First-principles data

ThMo2SiC (Cmcm) by r²SCAN → formation energy per atom -0.5 eV per atom
forsterite (Mg2SiO4) (Pnma) by HSE06 → formation energy per atom -2.9 eV per atom [experimental value: formation enthalpy -2177 kJ/mol, or -3.2236 eV/atom (forsterite, 298.15 K)]
BaCdTe2 (Pnma) by r²SCAN+rVV10 → formation energy per atom -1.3 eV per atom
RbF (P63/mmc) by r²SCAN → formation energy per atom -2.9 eV per atom [experimental value: RbF (Fm-3m): formation enthalpy -2.89 eV/atom (298 K)]
Ba4AlSi3 (Cm) by r²SCAN → formation energy per atom -0.5 eV per atom
Ca4IrN3 (P21/m) by r²SCAN → formation energy per atom -0.9 eV per atom
PtB (P63/mmc) by r²SCAN → formation energy per atom 0.0 eV per atom
KNa2B3O6 (Cc) by r²SCAN → formation energy per atom -2.4 eV per atom